DFT results

Bi2Sb4S4Te5 (space group #8) by r²SCAN+rVV10 -> enthalpy of formation -0.25 eV/atom
AgSCO3F3 (space group #148) by rev-vdW-DF2 -> electron effective mass 1.11 m0
RaCoN3 (space group #12) by PET-MAD-S 1.6 (machine-learned potential) -> wavenumber of the lowest-lying optical phonon at the Brillouin zone centre (negative if imaginary) 59.49 cm^-1
LaPt2B2C (space group I4/mmm) by HSE -> near-Fermi-level density of states (DOS, window half-width ≈ 0.2 eV) 0.292 states/eV per atom
Ca2LaBiO6(11-20) surface (space group #148), d_slab = 6.0 Å by r²SCAN+D3(BJ)-ATM -> valence band maximum below the vacuum level 5.82 eV
CaLaPd4Ge2 (space group #187) by GGA-PBEsol -> atomic volume 19.5 Å^3/atom
InTe (space group #12), V(Te)^0 (site 2 of 3), supercell size: 36 atoms, chemical potential limit: In-rich by MACE-MPA-0+D3(BJ) (machine-learned potential) -> formation energy 1.23 eV
FeCoNi2 (space group P-3m1), (11-20) surface, 6.2 Å film by r²SCAN -> near-Fermi-level density of states (DOS, window half-width ≈ 0.2 eV) 0.825 states/eV per atom, spin polarization near the Fermi level -70.21 %, maximum site-projected spin moment 3.285 μB
In2GaSb3 (space group #4) by HSE -> computed largest energy gap near the Fermi level 0.328 eV, computed energy of the lowest unoccupied state relative to the highest occupied state 0.328 eV
BaMgS2(001) surface (space group #62), d_slab = 6.9 Å by HSE -> computed bandgap energy 3.17 eV
Cu2ZnGeTe4 (space group I-4), Cd substituting for Cu (site 2 of 2), 25% Cd by r²SCAN -> reflectance (589 nm) 29.12 %, n at 589 nm 3.155, n at 193 nm 1.568, k (193 nm) 2.150
ZrN (space group P-62m) by MS0 -> near-Fermi-level density of states (DOS, window half-width ≈ 0.4 eV) 0.550 states/eV per atom
MnPt2Al4 (space group #166) by r²SCAN -> near-Fermi-level density of states (DOS, window half-width ≈ 0.2 eV) 0.274 states/eV per atom, spin polarization near the Fermi level 32.68 %, maximum site-projected spin moment 3.683 μB
Y6ScGaN8 (space group #166), H(i)^0, vs. pure elements, 48 atoms/cell by PET-OMat-S (machine-learned potential) -> formation energy 0.07 eV
RuIrCuAl(110) surface (space group #99), d_slab = 4.0 Å by r²SCAN -> work function φ 4.91 eV
LaY5N6 (space group #12), Gd(La), site fraction 1/4 by GGA-PBEsol -> unit-cell parameter a 6.018 Å, lattice constant b 10.43 Å, unit-cell edge length c 6.014 Å, mean dopant–neighbour distance over the 6 closest atoms 2.458 Å, change in cell volume per atom -0.876 %